With rev-vdW-DF2//r2SCAN+rVV10, we obtain for the etch step *NiCl + *Cl → NiCl2(g) (the Ni is an adatom, and takes Cl from the terrace) on Ni(111) with 1.2 Cl per nm² on its terrace (0.83 nm² cell) (remark: not checked against measurements; a higher saddle may lie on the way; the open-shell product is less sure) an overall barrier (largest rise from any state to a later one, desorption included) of 3.11 eV.
Calculations on an O atom (neighbours Ga at 1.90 Å (which has 4 O), Ga at 2.02 Å (5 O), In at 2.03 Å (4 O), Zn at 2.36 Å (5 O)) in InGaZnO₄ quenched into the amorphous state at 3 K ps⁻¹ (defect-free, quenched sample 5, 1 eV broadening, energy scale calibrated to ZnO's measured peak) with r2SCAN with a full core hole (remark: such values missed their lab check; a learned potential made the glass) yield an onset of the O K-edge absorption (where the cross-section reaches 0.25 Mb) of 531.37 eV, a centroid of the O K-edge absorption (over 528 to 548 eV) of 538.70 eV, a peak energy of the O K-edge absorption (1st of 2 peaks) of 535.5 eV and a peak energy of the O K-edge absorption (2nd of 2 peaks) of 543.0 eV.
Calculations on As on O's site in monoclinic ZrO2 (P21/c) (on the O site with 3 Zr neighbours at a mean 2.09 Å, net spin 0 μB at charge +7 and 1 μB at charge +6) with HISS (remark: it has rearranged away from the named sites; one charge is never the lowest (negative U); an unsure charge correction) yield a mass-weighted displacement ΔQ between the charge states (+7/+6) of 5.84 amu^½ Å and a largest displacement of an atom between the charge states (+7/+6) of 0.63 Å.
With r2SCAN+rVV10, we obtain for a C atom (bonded to 3 H and Al; C-Al 1.97 Å; one of 2 alike) of intact adsorbed AlMe3 on Si(100)-(2×1), with one F on each dimer atom (coverage 0.85 per nm²) (remark: at best metastable, as a reacted form is lower) a shortest bond length C-H of 1.09 Å, a longest bond length C-H of 1.10 Å and a height above the adsorbate-free surface's top heavy atom of 0.6 Å.
Calculations on a free-standing [110] nanowire (d = 0.42 nm) of TaC (tantalum carbide) (Fm-3m) (4 atoms per repeat, as Ta2C2) with PBEsol on rescaled r2SCAN geometries (remark: not checked against measurements) yield an excess energy over the bulk crystal (0 K) of 2.390 eV/atom and an excess energy per nominal surface area (0 K) of 3.68 J/m².
Calculations on the band of the O-H stretch of hydrogen-bonded OH bonded to Si (the higher in wavenumber of 2 such; one mode per cell) at the reacting site before the step Ge-O-H* + Hf(NMe2)4 → Ge-O-Hf(NMe2)3* + HNMe2 (earlier: GeCl4 binds at O-H and loses Cl as HCl, then H2O replaces the grafted group's Cl with OH, releasing HCl (three times)) on α-cristobalite SiO₂(101) surface with 4.9 single silanol groups per nm² (1.6 nm² cell) with PBEsol yield a mean length of the stretching bonds of 0.993 Å.
With rev-vdW-DF2, we obtain for a bilayer of H-MoSTe (Te-Mo-S from the bottom) on MoSe2 sliding from AbA BcB to AbA CaC stacking (sites lettered from the bottom, anions in capitals, strained to a common lattice) (remark: not checked against measurements; sensitive to the choice of valence shells) an interlayer binding energy (in AbA CaC stacking) of 23.26 meV/Å², a sliding barrier (out of AbA CaC stacking) of 20.70 meV per unit cell, a sliding barrier per area (out of AbA CaC stacking) of 2.172 meV/Å², a sliding barrier (out of AbA BcB stacking) of 12.39 meV per unit cell and a peak interlayer shear stress (out of AbA CaC stacking) of 542 MPa.
Calculations on an In atom (bonded to 6 O; 3.00 Å from the defect) at interstitial H (charge +1; as a hydroxyl; nearest metals Zn at 2.3 Å, Zn at 2.5 Å, In at 2.8 Å, In at 2.8 Å and In at 3.0 Å) in amorphous In-Zn oxide (In:Zn = 1:3) with r²SCAN (remark: not checked against measurements; a learned potential made the glass; includes a lasting rearrangement of the glass; without the cell's charged background, about 0.2 eV higher per unit of positive charge; with the core hole its sign may differ) yield an initial-state In 1s binding-energy shift (relative to its element's mean in the defect-free film) of 0.03 eV and an initial-state In 1s binding-energy shift (relative to the same atom without the defect) of 0.18 eV.
Calculations on the P_N-As_N complex in alpha-gallium nitride (charge 0, C1 symmetry, local vibrational mode: the 2nd highest of 3, in a phonon gap) with HSE06 at r2SCAN's lattice (remark: its lab check passed, but had no case like this) yield a harmonic wavenumber of 479 cm-1.
Calculations on the V_O-C_O complex in monoclinic hafnium oxide (P2₁/c) (on the O site with 3 Hf neighbours at a mean 2.08 Å and the O site with 3 Hf neighbours at a mean 2.08 Å, net spin 1 μB at charge +3 and 0 μB at charge +2, in a metastable form at charge +2) with HSE06 (remark: it has rearranged away from the named sites; one charge is never the lowest (negative U); such barriers missed their lab check, and real ones can be far lower) yield a classical capture barrier from the configuration-coordinate curves (electron capture at charge +3) of 1.23 eV and a Marcus capture barrier (electron capture at charge +3) of 0.58 eV.
Calculations on an In atom (with a share of the trapped electrons; neighbours O at 2.10, 2.13, 2.21 and 2.22 Å; nearest metal Zn at 3.00 Å; 1.62 Å from the defect) at an O vacancy (charge 0; the missing O was bonded to 2 In and 2 Zn; nearest metals In at 1.6 Å, In at 1.8 Å, Zn at 2.3 Å, Zn at 2.5 Å and Zn at 3.2 Å) in non-crystalline In–Ga–Zn oxide with [In]:[Ga]:[Zn] = 3:1:1 with r²SCAN (remark: a learned potential made the glass; includes a lasting rearrangement of the glass) yield a gain of s electrons in the atom's sphere (relative to the same atom without the defect) of 0.10.
Calculations on a hydroxyl's O at an O vacancy holding two H (charge +2) in non-crystalline In–Ga–Zn oxide with [In]:[Ga]:[Zn] = 1:3:2 with r2SCAN ΔSCF (remark: a learned potential made the glass; some sites include a lasting rearrangement of the glass) yield a scatter (1σ) of the core-level O 1s binding-energy shift (over 8 sites) of 0.56 eV.
With CCSD(T)//ωB97X-D3(BJ), we obtain for O + Pt(CH₃)₂(CO)₂ → OH + Pt(CH₂)(CH₃)(CO)₂ (abstraction, gas phase) (remark: the same calculation in ωB97M-V missed its lab check on transition metals' reaction enthalpies) a reaction enthalpy at 298 K of -18.1 kJ/mol.
Calculations on Pb_Al in yttrium aluminum nitride YAl₃N₄ (Cm) (an ordered alloy, on the 2a site with 4 N neighbours at a mean 1.96 Å) with r2SCAN with HSE06 band edges (remark: a charge may not be stable; this method missed its lab check) yield a lowest stable charge of -2 e.
With G0W0@ωB97X-D3(BJ)//ωB97X-D3(BJ), we obtain for gaseous CrO2Me2 (name: dimethyldioxochromium) (remark: not checked against measurements) a binding energy of occupied level 13 (counted from the highest, with levels of like energy grouped) of 28.4 eV.
With PBEsol on HSE06 geometries, we obtain for Zn on Ga's site next to a vacancy of O in beta-Ga2O3 (C2/m) (charge 0, spin 1/2, on the O site with 3 Ga at a mean 1.91 Å and the Ga site with 6 O at a mean 2.00 Å, about C1 symmetry, nucleus: Zn with 5 O at 1.96 to 2.16 Å, part of the defect, 3.38 Å from the atom with the most spin) (remark: this charge is never the stable one) a quadrupole coupling eQVzz/h of ⁶⁷Zn of 29.2 MHz and a net spin on the atom (in its Voronoi cell) of 0.056 electrons.
Calculations on one impact of a neutral 15 eV Ar atom on free sheet of graphene (incident along the normal, aimed at a point 0.1 Å from the middle of the widest gap between the top atoms, on a line that passes 1.32 Å from C at the top and 1.36 Å from C at the top, slab at 0 K, at the moment of the greatest force on the projectile) with r2SCAN+rVV10 on r2SCAN geometries (remark: not checked against measurements; one trajectory, not a mean) yield a potential energy (relative to the slab at rest and the projectile far away) of 9.57 eV.
Calculations on H_N in Si₂CN₄ (silicon carbodiimide nitride) (Aea2) (on the 8b site with 1 C neighbours at a mean 1.21 Å) with DD-RSH-CAM yield a distance from the H atom to its nearest neighbour, Si (charge -3) of 1.47 Å, a displacement of the H atom from the lattice site (charge -3) of 0.96 Å, a distance from the H atom to its nearest neighbour, Si (charge -4) of 1.49 Å and a displacement of the H atom from the lattice site (charge -4) of 0.94 Å.
With RPBE//rev-vdW-DF2, we obtain for Ir(Me-amd)(CO)2 adsorbed on Ir(111) precovered with 11.2 Al per nm² (1.61 nm² cell, Me-amd: N,N'-dimethylacetamidinate) (remark: the same calculation in rev-vdW-DF2 missed its lab check on clean surfaces; the surface itself rearranges; an adsorbed state may be short-lived; the search may have missed a lower arrangement of the layer; it binds differently on the clean surface) a change in adsorption energy from the clean surface (positive if weaker) of -0.57 eV.
With PBEsol at r2SCAN's lattice, we obtain for Si on C's site next to Si on C's site in 4H-SiC (P63mc) (4H polytype, charge 0, Cs symmetry, local vibrational mode: the 3rd highest of 5, in a phonon gap) (remark: its lab check passed, but had no case like this) a harmonic wavenumber of 650 cm-1.
Calculations on Hf_Si in the vicinity of the HfO₂/Si(001) interface (8.1 Å into the Si from interface 2, the lower (001) face of Si against HfO2, at a site bonded to 4 Si) with HSE06 (remark: one site in one model; one charge is only metastable; includes a wider rearrangement of the stack; its depth differs with its charge; includes rebonding) yield a vertical level above valence band of Si (charge +1 to 0) of 0.34 eV, a relaxation energy after the vertical transition (charge +1 to 0) of 0.71 eV and a mass-weighted displacement ΔQ between the charge states (+1/0) of 24.2 amu^½ Å.
Calculations on gaseous Ni(tmeda)F2 (tmeda: tetramethylethylenediamine) with ωB97M-V//ωB97X-D3(BJ) yield a ground-state spin multiplicity of 3.
Calculations on an ordered monolayer of the carboxylic acid C7H5F9O2 (R-COOH → RCOO* + ½ H2, R = 1H,1H,2H,2H-perfluorohexyl) on bare Co(0001) (2.72 molecules per nm², 1 per cell) with rev-vdW-DF2 (remark: this kind of calculation missed its lab check; such tilts were far too large) yield a tilt of the tails from the surface normal of 56 degrees.
Calculations on a Zn atom (bonded to 4 O at 1.99 to 2.05 Å) in amorphous ternary oxide containing indium and zinc in a mole ratio of 1 to 1 (defect-free, quenched sample 7) with HSE06 on r2SCAN geometries (remark: such values missed their lab check; a learned potential made the glass) yield a quadrupole coupling C_Q of ⁶⁷Zn of -16.1 MHz.